First-principles data

When the reaction B2H6(g) → BH3* + BH3* (dissociative adsorption; the two halves go to opposite ends of two neighbouring dimers) at whichever two nearby dimer atoms give the lowest path (bare Si and bare Si) on clean silicon (001) surface with a 2×1 reconstruction (in-plane supercell area 2.36 nm²) is calculated with rev-vdW-DF2//r2SCAN+rVV10 (remark: r2SCAN+rVV10 missed its lab check on barriers), the activation barrier (from an intermediate) is 0.76 eV, the transition-state energy (relative to the separated reactants) is -0.07 eV and the reverse barrier is 0.98 eV.

When the reaction Al(N(CH3)2)Br* → AlBr* + N(CH3)2* on Al/Sc-terminated Al3Sc(111) is calculated with harmonic transition-state theory on optB88-vdW//rev-vdW-DF2 (remark: the same calculation in rev-vdW-DF2 missed its lab check on barriers; no saddle was found on the path), the log10 of the forward rate constant in s⁻¹ (200 °C) is 7.3, the log10 of the forward rate constant in s⁻¹ (300 °C) is 8.6, the log10 of the forward rate constant in s⁻¹ (400 °C) is 9.6 and the log10 of the backward rate constant in s⁻¹ (300 °C, per site at unit coverages) is 11.9.

We ran RPBE//rev-vdW-DF2 on the reaction CH2OH* → HCHO* + H* on Ru(10-11) and found that its activation barrier from the adsorbed reactant is 0.66 eV.

We ran DFT-HSE06 on Cl on O's site in amorphous InGaZnO4 (at an O site originally bonded to Ga at 1.90 Å, Zn at 2.13 Å, In at 2.18 Å, In at 2.25 Å) (remark: a learned potential made the glass; not checked against measurements; one site in one model; includes a lasting rearrangement of the glass) and found that its reaction energy of filling the O vacancy (negative if favourable) (from ½Cl2, charge 0 when empty and +1 when filled, Fermi level at the conduction band minimum) is -2.13 eV and its reaction energy of filling the O vacancy (negative if favourable) (from ½Cl2, charge +2 when empty and +1 when filled, Fermi level at the conduction band minimum) is -2.24 eV.

We ran DFT-r2SCAN on an O atom (bonded to 2 In and 2 Zn; 2.94 Å from the defect) at an O vacancy holding one H (charge +1; as H on metal; the missing O was bonded to 3 In and 1 Zn; nearest metals Zn at 1.8 Å, In at 2.1 Å, In at 2.5 Å, In at 2.6 Å and Zn at 3.6 Å) in amorphous In-Ga-Zn oxide (In:Ga:Zn = 3:1:2) (remark: not checked against measurements; a learned potential made the glass; without the cell's charged background, about 0.2 eV higher per unit of positive charge; with the core hole its sign may differ) and found that its initial-state O 1s binding-energy shift (relative to its element's mean in the defect-free film) is 0.00 eV and its initial-state O 1s binding-energy shift (relative to the same atom without the defect) is 0.07 eV.

We ran harmonic transition-state theory on optB88-vdW//rev-vdW-DF2 on the reaction SiH2OC(CH3)(CHC(CH3)(O))* → acac* + SiH2* on Rh(211) (acac: acetylacetonate) (remark: the same calculation in rev-vdW-DF2 missed its lab check on barriers; the barrier may be too low, as DFT didn't follow the whole path) and found that its log10 of the forward rate constant in s⁻¹ (200 °C) is 6.0, its log10 of the forward rate constant in s⁻¹ (300 °C) is 7.4, its log10 of the forward rate constant in s⁻¹ (400 °C) is 8.4 and its log10 of the backward rate constant in s⁻¹ (300 °C, per site at unit coverages) is 6.7.

When a surface Al atom (bonded to 6 Ru and 2 Al, and to F of the adsorbate; 0.1 Å above the adsorbate-free surface's top heavy atom) beside reacted SF6 (split into F3S (on Ru), 2 × F (on Al and Ru) and F (on Al)) on bare RuAl(110) (coverage 1.00 per nm²) is calculated with RPBE ΔSCF on r2SCAN+rVV10 geometries (remark: its lab check passed, but had no case like this; other products may be lower), the core-level Al 2p3/2 binding-energy shift (relative to the substrate's own line) is 0.62 eV.

When the bond-breaking step that turns adsorbed SiF2I2 into adsorbed SiF2I plus iodine adatom on Co/Si-terminated CoSi(100) is calculated with r2SCAN+rVV10//rev-vdW-DF2 (remark: not checked against measurements; the slab's lower magnetic state isn't used), the reaction energy (each species adsorbed separately) is -1.58 eV.

When amorphous indium gallium oxide (In:Ga = 1:2 in atomic ratio) with interstitial oxygen (at a site where it rests at charge 0 as a peroxide ion, with O bonded to Ga at 1.82 Å, and O bonded to Ga at 1.81 Å, Ga at 2.22 Å, Fermi level at the conduction band minimum, against ½O2) is calculated with DD-PBE0 (remark: a learned potential made the glass; not checked against measurements, and a related check on crystals missed; one site in one model; includes a lasting rearrangement of the glass), the formation energy (charge -2) is -2.68 eV.

We ran DFT-r2SCAN on interstitial N at the coincidence interface of Al3Sc(111) with N-terminated WC-type TaN(0001) (interfacial solute density of one atom per 0.87 nm², 1:4 surface cells in coincidence at 0°, TaN side strained by -1.6% and -1.6%) (remark: not checked against measurements; an idealized interface, with no sites tried inside the TaN; the conductor would break within itself first; the fracture surfaces are metastable) and found that its free-surface segregation energy from an interstitial site in bulk Al3Sc (negative if bound) (solute on the Al3Sc fracture surface) is -0.73 eV.

When the gas-phase dissociation BCl2(NHtBu)⁻ → BCl2⁻ + NHtBu is calculated with ωB97M-V//ωB97X-D3(BJ) (remark: not checked against measurements; the ion is at best metastable; a dipole-bound anion wouldn't show in this basis), the dissociation energy at 0 K is 3.53 eV.

We ran HSE06 on r2SCAN geometries on Zr-doped ZnO (P63mc, 2.78% of Zn sites substituted, 1.2×10²¹ cm⁻³) (periodic neutral impurities, r2SCAN lattice of the undoped host, spin-orbit coupling neglected) (remark: this method missed its lab check) and found that its optical effective mass along c (undoped host with as many electrons in rigid bands) is 0.520 m_e and its optical effective mass perpendicular to c (undoped host with as many electrons in rigid bands) is 0.540 m_e.

We ran HSE06 ΔSCF on a Si atom (bonded to 1 H at 1.50 Å, 1 N at 1.75 Å and 2 Si at 2.33 to 2.35 Å; bonded to the added H; 1.3 Å into the Si from the interface) at a regular Si-Si bond with added 2 H (charge 0; 1.3 Å into the Si from the interface) in a stack of nitrided SiO2 film on the Si(001) substrate (remark: atoms' shifts narrowly missed their lab check; one small model of the interface; the frozen core made Si's shifts 12% too large in test molecules) and found that its core-level Si 2p binding-energy shift (relative to the same atom without the defect) is -0.01 eV.

When a Br atom (in Br3Hf; bonded to Hf, and to Hf of the surface; Br-Hf 2.75 Å, Br-surface Hf 2.88 Å) of the adsorbed product of the step O-H* + HfBr4 → O-HfBr3* + HBr on hydroxyl-covered monoclinic HfO2(-111) with OH densities of 2.3 nm⁻² (terminal) and 2.3 nm⁻² (bridging) (coverage = 0.76/nm2) is calculated with r2SCAN ΔSCF on r2SCAN+rVV10 geometries (remark: its lab check passed, but had no case like this; the product may have lower forms), the core-level Br 3d5/2 binding energy (from the vacuum level of the adsorbate-free surface, calibrated to one measured line) is 73.72 eV.

We ran r2SCAN-D4//ωB97X-D3(BJ) on the gas-phase ion-pair formation e⁻ + 4-CF3C6H4NH2 → C7H5F3N⁺ (SMILES [NH]c1ccc(C(F)(F)F)cc1) + H⁻ + e⁻ (parent molecule: 4-(trifluoromethyl)aniline) (remark: not checked against measurements) and found that its thermochemical threshold energy at 0 K is 11.69 eV.

We ran r2SCAN with semicore states on an O atom (bonded to 1 In and 2 Ga at 1.82 to 2.12 Å) in amorphous mixed oxide of indium, gallium and zinc in the atomic proportions 1:3:2 (sample 1, generated by quenching, no defect introduced) (remark: such values missed their lab check; a learned potential made the glass) and found that its quadrupole coupling C_Q of ¹⁷O is 4.36 MHz.

We ran CCSD(T)//ωB97X-D3(BJ) on gaseous MoO2FCl (name: chlorofluorodioxomolybdenum) (remark: not checked against measurements) and found that its vertical ionization energy is 12.38 eV, its adiabatic ionization energy is 12.01 eV, its vertical electron affinity is 1.39 eV, its adiabatic electron affinity is 2.30 eV and its anion vertical detachment energy is 2.81 eV.

We ran HSE06 (relaxed in HSE06) on nitrogen incorporated in place of oxygen in an amorphous oxide of In, Ga and Zn in the atomic ratio 4:1:1 (O site, original bond lengths Ga–O 1.98 Å, Zn–O 2.05 Å, In–O 2.11 and 2.21 Å) (remark: a learned potential made the glass; not checked against measurements, and a related check on crystals missed; one site in one model; may include the glass's own relaxation; includes a lasting rearrangement of the glass) and found that its transition level below conduction band (+1/0) is 0.08 eV, its transition level above valence band (+1/-1) is 1.79 eV and its transition level above valence band (+1/0) is 2.27 eV.

We ran DFT-r2SCAN on a Zn atom (bonded to 4 O; 3.28 Å from the defect) at an O vacancy holding two H (charge +2; as one H on metal and a hydroxyl; the missing O was bonded to 1 In and 3 Zn; nearest metals Zn at 1.9 Å, Zn at 2.2 Å, In at 2.3 Å, Zn at 2.8 Å and Zn at 3.1 Å) in amorphous oxide of In and Zn in the atomic ratio 1:5 (remark: such values missed their lab check; a learned potential made the glass; the sign means little, as η is near 1) and found that its quadrupole coupling C_Q of ⁶⁷Zn is -26.3 MHz and its field-gradient asymmetry η is 0.98.

When the polar Pca2₁ phase of Hf0.5Zr0.5O2 with 12.5 cat.% Lu and compensating vacancies on 3.12% of O sites (stress-free, single Hf14Zr14Lu4O62 special quasirandom structure, lowest-barrier path found without constraints for polarization reversal in 32 formula units) is calculated with HSE06 on r2SCAN+rVV10 geometries (remark: not checked against measurements), the switching barrier is 25.9 meV per formula unit.

We ran rev-vdW-DF2 on cyclo[CH(O)CHCHCHCH] adsorbed on Ni(111) and found that its net Bader charge on the adsorbate is -0.76 e, its work function change on adsorption (one adsorbate per 0.85 nm²) is -0.94 eV and its highest harmonic wavenumber of the adsorbate is 3073 cm-1.

We ran LC-ωPBE-D3(BJ)/SMD//B3LYP-D4 on Si-Ge bond breaking by H2O in the water-solvated Si(SiH3)2(OH)-GeH3 cluster model of SiGe (+3 explicit H2O, pure H2O, direct, no adduct) (remark: this method missed its lab check; in ωB97M-V/SMD it lies below a neighboring minimum, so is no barrier from that side) and found that its Gibbs energy of the first transition state relative to the separated reactants (Si-O forms, Si-Ge breaks and H transfer, 25 °C) is 80.2 kJ/mol and its Gibbs energy of the second transition state relative to the separated reactants (H transfer, 25 °C) is 83.0 kJ/mol.

When a loss peak (mostly the antisymmetric N-H stretch of weakly hydrogen-bonded NH2 bonded to Al) in the infrared difference spectrum (after less before, reacting groups only, field normal to the surface, 20 cm-1 line width) of the step N-H* + MoO2Cl2 → N-MoO2Cl* + HCl on AlN(10-10) with 1 ML NH2 atop surface Al and 1 ML H atop surface N (one per site) (0.9 nm² per periodic cell) is calculated with r2SCAN+rVV10 (remark: not checked against measurements; the product may have lower forms), the infrared intensity lost (per cell, as that of one line of the same height) is 1.9 km/mol.

When the protonolysis reaction WOCl4(g) + N2H4(g) → WO(NH2NH)Cl3(g) + HCl(g) is calculated with ωB97X-D3(BJ), the activation entropy at 298 K and 1 bar (from separated reactants, singlet path) is -177.5 J/(mol K) and the zero-point contribution to the activation enthalpy (from separated reactants, singlet path) is -5.7 kJ/mol.